gas-phase proton-transfer reaction SiBr2(NH2)2 + NH3 → SiBr(NH2)3 + HBr by CCSD(T)//ωB97X-D3(BJ) → ΔHr(T = 298 K) 24.0 kJ mol⁻¹
elementary step SiH2I2* → SiHI2* + H* on the Co/Si-terminated CoSi(100) surface precovered by 3.2 Me-amd nm⁻², 1.56 nm² cell, Me-amd: N,N'-dimethylacetamidinate by r2SCAN+rVV10//rev-vdW-DF2 (remark: the same calculation in rev-vdW-DF2 missed its lab check on clean surfaces' barriers; the layer has a lower arrangement that the search missed; the barrier may be too low, as DFT didn't follow the whole path; the slab's lower magnetic state isn't used; it binds differently on the clean surface; the clean surface's cell may differ in width; the clean surface's value is doubtful) → TS energy shift, covered minus clean surface, gas-referenced 1.67 eV
MoF5 adsorbed on the Si-terminated Mo3Si(110) surface pre-covered by 14.8 H nm⁻², 1.35 nm² cell by r2SCAN+rVV10//rev-vdW-DF2 (remark: the same calculation in rev-vdW-DF2 missed its lab check on clean surfaces; the layer rearranges into a higher form than its reference, and a lower one may exist; it may split as it lands) → surface binding energy of the adsorbate, Eb (negative if bound) -3.18 eV
fluorinated wurtzite ZnO(0001) with 5.6 bridging F per nm², etch step *ZnF + *O + HF(g) + H2O(g) → *ZnF-F + *O-H + H2O(g), where F is shared with Zn and Zn (HF splitting its H-F bond over ZnF and O, with H2O as the proton's relay), at a site with one O that starts bonded to Zn at 1.94, Zn at 2.01, Zn at 2.04 and Zn at 2.05 Å, 1.08 nm² cell by RPBE//r2SCAN+rVV10 (remark: not checked against measurements; a barrierless path may exist; a higher saddle may lie on the way; the barrier may be largely the molecule's release from another site; the polar slab has an unscreened field; the saddle covers only a later part of the step) → barrier height ΔE‡ above the adsorbed pre-reaction complex 1.33 eV, TS energy relative to isolated reactants 0.16 eV, overall activation barrier including desorption (largest uphill energy difference from any state to a later one) 1.33 eV
a Si dangling bond (backed by two N and one O) with added Br near the interface of Si4O5N2 on Si(001), 4.1 Å into the amorphous Si4O5N2 from interface 1 by DFT (r2SCAN) (remark: one site in one model; shallow levels aren't counted; a lower structure may be missing) → defect charge stable across the Si bandgap 0.00 e
single Co impurity atom in glassy SiO2 with 1 OH group to 6 Si, mean over cells' lowest sites by r2SCAN+rVV10 on r2SCAN geometries (remark: not checked against measurements; the glass is a bond-switching model) → (2+/+) level relative to the valence band maximum 2.29 eV, (+/0) level relative to the valence band maximum 3.08 eV, (0/−) level relative to the valence band maximum 4.76 eV
Li_Ta in a-Ta75Si25, mean over sites by DFT (r2SCAN) (remark: not checked against measurements; a learned potential made the glass) → substitutional energy with respect to bulk lithium and bulk tantalum 0.94 eV
CuAu-I ordered In0.5Ga0.5As, Sc incorporated on the Ga sublattice (Sc_Ga), In and Ga in alternate (001) planes (the real alloy is mostly random), charge 0, atom: As with 1 Ga at 2.45 Å, 1 Sc at 2.62 Å and 2 In at 2.62 Å, 2.6 Å from the defect by r2SCAN ΔSCF (remark: such values missed their lab check; one k-point can split like atoms by about 0.3 eV) → As 3d XPS chemical shift relative to the defect-free host -0.28 eV, initial-state contribution to the As 3d core-level shift relative to the perfect crystal -0.36 eV, final-state term of the As 3d CLS (referenced to the defect-free bulk) 0.08 eV
GeS2 in the amorphous state, one HF molecule, at one cell's bottleneck, centred 2.71 Å from the nearest atom of the undisturbed glass, closest contact H to S 2.42 Å by PBE0-D3(BJ) on r2SCAN+rVV10 geometries (remark: not checked against measurements; a learned potential made the glass) → permeation barrier (highest point on the lowest-barrier path through the glass, relative to the free gas) -0.04 eV, ETS − E_min for diffusion (TS: highest point of the easiest path through the glass, min: lowest-energy site) 0.36 eV
TiO2 in the rutile structure with Ti partially replaced by In and V (1 and 1, respectively, in 16 formula units), lowest arrangement found, stress-free, space group Cm, the ideal rutile cell's axes a ≤ b by r2SCAN+rVV10 (remark: not checked against measurements) → lattice constant a 4.606 angstrom, lattice constant b 4.606 angstrom, c lattice parameter 2.967 angstrom, V/f.u. 31.48 Å³, largest absolute difference between a cell angle and 90° 0.3 deg
Ga2O3 in the amorphous state, O atom (bonded to 3 Ga at 1.86 to 1.87 Å), defect-free, quenched sample 5 by LAK on r2SCAN geometries (remark: such values missed their lab check; a learned potential made the glass) → ¹⁷O NMR quadrupolar coupling parameter C_Q 5.21 MHz
amorphous In-Ga oxide (In:Ga = 3:1), In atom (neighbours O at 2.08, 2.09, 2.13, 2.21, 2.21 and 2.64 Å; nearest metal Ga at 3.25 Å; 2.59 Å from the defect) at interstitial H (charge +1; as a hydroxyl; nearest metals Ga at 2.2 Å, In at 2.6 Å, In at 2.6 Å, In at 2.7 Å and In at 2.7 Å) by LAK ΔSCF on r2SCAN geometries (remark: not checked against measurements; a learned potential made the glass; without the cell's charged background, about 0.2 eV higher per unit of positive charge) → In 3d core-level binding energy shift relative to the In average in the defect-free film 0.35 eV
AlN in the amorphous state, one Ar atom, at one cell's bottleneck, in a ring of 6 Al and 6 N atoms, centred 1.68 Å from the nearest atom of the undisturbed glass, closest contact Ar to N 2.36 Å, at the transition state by r2SCAN+rVV10 (remark: a learned potential made the glass; bonds of the glass change; a lower path may be missing) → highest harmonic normal-mode frequency of the gas species with the glass network fixed 370 cm^-1, guest harm. vib. freq. (2nd highest, glass fixed) 280 cm^-1
the reaction Ru(C6H6)(chd)* → Ru(cyclo[CCHCHCHCHCH])(chd)* + H* on Al/Ru-terminated RuAl(110), chd: 1,3-cyclohexadiene by harmonic transition-state theory on rev-vdW-DF2 (remark: this method missed its lab check on barriers) → log10 of the rate constant of the forward reaction in s⁻¹ at 200 °C 11.3, log10 of the rate constant of the forward reaction in s⁻¹ at 300 °C 11.4, log10 of the rate constant of the forward reaction in s⁻¹ at 400 °C 11.6, log10 of the reactive sticking coefficient at 300 °C 0.0
bare Ge(100), with buckled dimers (p(2×2)), C atom (in CH2; bonded to 2 H, and to 2 Ge of the surface) of reacted CH2 (inserted into a surface Ge-Ge bond), coverage 0.78 per nm² by r2SCAN on r2SCAN+rVV10 geometries (remark: other products may be lower) → initial-state Bader charge of C (no core hole) -0.77 e, Bader charge of C with the core hole (hole charge included) -1.30 e, screening electrons gained by the adsorbate with the core hole (Bader count, which overstates charge transfer) 0.78
a-SiO2/a-InGaZnO4 stack, added O atom (bonded to 1 O at 1.41 Å, 1 Zn at 2.01 Å and 1 In at 2.33 Å; 6.2 Å into the amorphous InGaZnO4 from the interface) at interstitial O (charge +2; 6.2 Å into the amorphous InGaZnO4 from the interface) in a stack by hybrid DFT (HSE06) (remark: one small model of the interface; includes a wider rearrangement of the stack; an unsure alignment; atoms move off their sites) → ground-state intrinsic atomic orbital (IAO) charge on the oxygen atom -0.55 e